Simulation summary

Within MACE-MPA-0 (machine-learned potential), Al<sub>4</sub>PAs<sub>2</sub>Sb in No. 25 (+1% axial strain in the [001] direction) is found to have an E(ε) − E(0) of 0.459 meV atom⁻¹ and a uniaxial stress (tension positive) of 0.621 GPa.
Within r²SCAN+rVV10, cadmium antimonide in No. 61 ((010) biaxial strain, ε = -3%) (remark: doubtful) is found to have an E(ε) − E(0) of 13.44 meV atom⁻¹.
Within Stillinger-Weber (force field), CdZn<sub>3</sub>S<sub>2</sub>Se<sub>2</sub> in No. 160 ((11-20) biaxial strain, ε = -1.2%) is found to have an E(ε) − E(0) of 2.747 meV atom⁻¹ and a direction-averaged in-plane stress σ<sub>ip</sub> (positive for tension) of -1.654 GPa.
Pt<sub>3</sub>NiAl<sub>4</sub> in No. 146 ((0001) biaxial strain, ε = +1.2%) was studied in PBEsol, where its E(ε) − E(0) equals 3.890 meV atom⁻¹ and its direction-averaged in-plane stress σ<sub>ip</sub> (positive for tension) equals 3.707 GPa.
Within SevenNet-l3i5 (machine-learned potential), Co<sub>2</sub>Ni<sub>3</sub>Si<sub>10</sub> in No. 166 ((0001) biaxial strain, ε = +0.8%) is found to have an E(ε) − E(0) of 0.966 meV atom⁻¹ and a direction-averaged in-plane stress σ<sub>ip</sub> (positive for tension) of 1.491 GPa.
Within MACE-MPA-0 (machine-learned potential), ordered Ga<sub>1.5</sub>Al<sub>0.5</sub>O<sub>3</sub> in No. 146 (+3% (0001) biaxial strain, out-of-plane dimension fixed) is found to have an E(ε) − E(0) of 27.02 meV atom⁻¹ and a direction-averaged in-plane stress σ<sub>ip</sub> (positive for tension) of 13.91 GPa.
α-quartz silicon dioxide in No. 154 ((0001) biaxial strain, ε = +1%) was studied in WC, where its E(ε) − E(0) equals 0.527 meV atom⁻¹ and its direction-averaged in-plane stress σ<sub>ip</sub> (positive for tension) equals 0.720 GPa.
Within MACE-MPA-0+D3(BJ) (machine-learned potential), SiS2-type beryllium iodide (+1.6% [001] uniaxial strain, lateral dimensions fixed) (remark: doubtful: a control may not isolate what it is meant to, or may not be quite as described) is found to have an E(ε) − E(0) of 0.910 meV atom⁻¹ and a uniaxial stress (tension positive) of 0.549 GPa.
Within PET-OMat-S (machine-learned potential), GeSiN<sub>2</sub>O in No. 8 (-3% [100] uniaxial strain, lateral dimensions fixed) is found to have an E(ε) − E(0) of 6.992 meV atom⁻¹ and a uniaxial stress (tension positive) of -6.048 GPa.
Within LDA, cuprite-type argentous oxide ((001) biaxial strain, ε = -1.6%) is found to have an E(ε) − E(0) of -0.059 meV atom⁻¹ and a direction-averaged in-plane stress σ<sub>ip</sub> (positive for tension) of -0.001 GPa.
Within PET-OMAD-S (machine-learned potential), ordered Hf<sub>0.5</sub>Zr<sub>0.5</sub>O<sub>2</sub> in No. 4 ((100) biaxial strain, ε = +0.8%) is found to have an E(ε) − E(0) of 1.760 meV atom⁻¹ and a direction-averaged in-plane stress σ<sub>ip</sub> (positive for tension) of 3.019 GPa.
Within EAM (force field), CoPtCu in P3m1 (-1.6% biaxial strain in the (0001) plane) is found to have an E(ε) − E(0) of 6.488 meV atom⁻¹ and a direction-averaged in-plane stress σ<sub>ip</sub> (positive for tension) of -5.397 GPa.